Calculated properties

We ran r2SCAN+D3(BJ) on Zn6P3BrCl2 (P31m, trigonal) and found that its volume is 22.4 Å^3/atom.